Calculations on TiMgBr$_{4}$ [R$\bar{3}$m] with r2SCAN+rVV10 yield a calculated direct band gap of 0.99 eV. Calculations on Pb$_{2}$Na$_{2}$CsCl$_{7}$ [I4/mmm] with HSE06 yield a calculated direct band gap of 3.16 eV. Experiment gives BaGe2S5 (cubic, Fd-3m) a density of 3.55 g/cm³ (calculated from X-ray cell). Calculations on BaGe2S5 [P31m] with HSEsol yield a calculated direct band gap of 2.60 eV and a density of 3.85 g/cm3. Calculations on Pb$_{4}$GaCs$_{3}$ [Cmcm] with r2SCAN yield a calculated direct band gap of 1.10 eV. With HSE06, we obtain for WSe$_{3}$Br$_{6}$ [R$\bar{3}$] a calculated direct band gap of 0.98 eV. Calculations on YHSe [P-6m2] with HSE06 yield a calculated direct band gap of 2.74 eV. Calculations on potassium calcium bromide [Pnma] with r2SCAN+rVV10 yield a calculated direct band gap of 5.43 eV. Calculations on Ti$_{4}$Fe$_{3}$CaO$_{12}$ [Im$\bar{3}$] with r2SCAN+U yield a calculated direct band gap of 1.60 eV. Calculations on Mn2PN3 [Cmc21] with HSE06 yield a calculated direct band gap of 3.84 eV. Calculations on Cd$_{3}$AgKS$_{4}$ [Cm] with HSE06 yield a calculated direct band gap of 1.66 eV. With HSE06, we obtain for Se$_{15}$Br$_{2}$Cl$_{2}$ [C2] a calculated direct band gap of 1.63 eV. Calculations on KNaThF6 [P-3] with HSE06 yield a calculated direct band gap of 9.44 eV. Calculations on thallium hexafluorosilicate [Fm$\bar{3}$m] with HSE06 yield a calculated direct band gap of 6.05 eV. With r2SCAN+rVV10, we obtain for cobalt perchlorate [R$\bar{3}$] a calculated direct band gap of 1.92 eV. With HSE06, we obtain for CsRbTl2F6 [R3] a calculated direct band gap of 4.16 eV. With HSE06, we obtain for W$_{3}$Zn$_{2}$Li$_{2}$O$_{12}$ [P1] a calculated direct band gap of 5.27 eV. With r2SCAN, we obtain for rhenium tetrafluoride [I4/m] a calculated direct band gap of 2.03 eV. Calculations on Lu$_{2}$Ca$_{2}$O$_{5}$ [Cmcm] with HSE06 yield a calculated direct band gap of 5.27 eV. With r2SCAN+U, we obtain for MoCaF$_{6}$ [P2$_{1}$/c] a calculated direct band gap of 2.02 eV. Calculations on Li2ZnO2 [Fdd2] with HSE06 yield a calculated direct band gap of 4.25 eV. With HSE06+D3, we obtain for AlFrHBr$_{3}$ [P2$_{1}$/c] a calculated direct band gap of 6.20 eV, a calculated energy gap including spin-orbit interaction of 5.95 eV and an E$_{hull}$ (compound itself excluded from the hull) of 12 meV/atom. With HSE06, we obtain for Be$_{2}$CO$_{3}$F$_{2}$ [Pba2] a calculated direct band gap of 8.62 eV. With HSE06, we obtain for HgAgSI [Pmma] a calculated direct band gap of 2.41 eV. Calculations on PtC$_{2}$O$_{2}$Cl$_{2}$ [Cmcm] with r2SCAN+D4 yield a calculated direct band gap of 3.47 eV. Calculations on Na4FeO2F3 [R-3m] with r2SCAN+U yield a calculated direct band gap of 2.84 eV. Calculations on NiNa$_{2}$O$_{2}$ [Cmc2$_{1}$] with HSE06 yield a calculated direct band gap of 4.06 eV. Calculations on TlCsF$_{2}$ [C2/c] with HSE06 yield a calculated direct band gap of 4.72 eV. Calculations on Na$_{2}$ZnC$_{4}$O$_{8}$ [P$\bar{1}$] with HSE06 yield a calculated direct band gap of 5.16 eV and a density of 2.35 g/cm3. With HSE06, we obtain for Cs2LuInCl6 [R-3] a calculated direct band gap of 4.21 eV. Calculations on BeEuSiO$_{4}$ [I$\bar{4}$] with r2SCAN yield a calculated direct band gap of 1.04 eV. With r2SCANh, we obtain for WCd$_{2}$MgO$_{6}$ [C2/m] a calculated direct band gap of 3.79 eV, a density of 7.69 g/cm3 and an E$_{hull}$ (compound itself excluded from the hull) of 25 meV/atom. With HSE06, we obtain for PbIBr [Pnma] a calculated direct band gap of 3.54 eV.